{"formula": "sinoite (disilicon dinitride oxide)", "case": "S atom occupying a N lattice site", "xc": "G₀W₀@r²SCAN + r²SCAN relaxation energies", "remark": "a charge may not be stable; the host's gap may be too narrow; the carriers probably lie mostly on the host's atoms; not converged with the cell's size; not checked against measurements", "transition level above valence band (-1/-2) [eV]": 6.32}
{"formula": "alpha-alumina", "sg": "R-3c, No. 167", "case": "Mo interstitial", "xc": "G₀W₀@r²SCAN + r²SCAN relaxation energies", "remark": "a lower state may be missing; less sure for a partly filled d or f shell; an unsure finite-size correction; the carriers may be the host's own; a charge may not be stable; the host's gap may be too narrow; the guest may have taken a host atom's site; not converged with the cell's size; not checked against measurements", "transition level above valence band (+6/+5) [eV]": 1.35}
{"formula": "boron carbide", "sg": "Cm, No. 8", "case": "Si interstitial", "xc": "HSE06", "remark": "a lower state may be missing; the guest may have taken a host atom's site; the host's gap may be too narrow; this method missed its lab check", "transition level above valence band (+2/0) [eV]": 0.87, "transition level below conduction band (+2/0) [eV]": 2.93, "transition level above valence band (0/-1) [eV]": 2.13, "transition level below conduction band (0/-1) [eV]": 1.66, "transition level above valence band (-1/-2) [eV]": 2.71, "transition level below conduction band (-1/-2) [eV]": 1.09}
{"formula": "ordered In0.125Al0.875N", "sg": "Cm, No. 8", "case": "Ag atom occupying an In lattice site, alloy with ordered site occupancies", "xc": "DD-RSH-CAM", "remark": "less sure for a partly filled d or f shell", "transition level above valence band (+1/0) [eV]": 1.67, "transition level below conduction band (+1/0) [eV]": 3.56, "transition level above valence band (0/-1) [eV]": 2.26, "transition level below conduction band (0/-1) [eV]": 2.97, "transition level above valence band (-1/-2) [eV]": 2.89, "transition level below conduction band (-1/-2) [eV]": 2.34}
{"formula": "α-aluminum fluoride", "sg": "R-3c, No. 167", "case": "Ti interstitial", "xc": "DD-RSH-CAM", "remark": "a lower state may be missing; the guest may have taken a host atom's site; less sure for a partly filled d or f shell; the carriers may be the host's own; a charge may not be stable; the host's gap may be too wide; this method missed its lab check", "transition level above valence band (+4/+3) [eV]": 4.01, "transition level below conduction band (+4/+3) [eV]": 11.51}
{"formula": "N_O in amorphous Ga-Zn oxide (Ga:Zn = 1:2)", "case": "O site originally coordinated by Ga (1.82 Å) and two Zn (1.92 and 1.99 Å)", "xc": "r2SCAN", "remark": "a learned potential made the glass; not checked against measurements, and a related check on crystals missed; one site in one model", "transition level above valence band (+1/-1) [eV]": 0.42}
{"formula": "free-standing 2H-phase WSe2 monolayer with one Se atom replaced by N2", "xc": "r²SCAN+rVV10", "remark": "the same atoms are lower as another defect; such values missed their lab check", "transition level above valence band (-1/-2) [eV]": 2.29, "transition level below conduction band (-1/-2) [eV]": -0.58, "transition level relative to the vacuum level (-1/-2) [eV]": -3.06}
{"formula": "monoclinic HfO2", "sg": "P21/c", "case": "P on O's site, on the O site with 3 Hf neighbours at a mean 2.08 Å, net spin 1 μB at charge 0 and 0 μB at charge -1", "xc": "HISS", "remark": "one charge is never the lowest (negative U); this method missed its lab check", "transition level above valence band (0/-1) [eV]": 3.88, "transition level below conduction band (0/-1) [eV]": 2.69}